Simulation summary

RPBE gives Mo_Sc in Al3Sc [Pm-3m] (remark: not checked against measurements) a ΔEf relative to the most stable Mo site (Al-rich limit set by E_f = 0 for a native defect) of 0.00 eV, a ΔEf relative to the most stable Mo site (Sc-rich limit set by E_f = 0 for a native defect) of 1.57 eV and a relative formation energy of Mo (most stable site = 0) at chemical potentials midway between the two limits of 0.09 eV.

PBEsol predicts that Mo on Al's site in CuAl2 [I4/mcm] (remark: not checked against measurements) has a ΔEf relative to the most stable Mo site (Cu-rich limit set by E_f = 0 for a native defect) of 0.00 eV, a ΔEf relative to the most stable Mo site (Al-rich limit set by E_f = 0 for a native defect) of 0.41 eV and a relative formation energy of Mo (most stable site = 0) at chemical potentials midway between the two limits of 0.00 eV.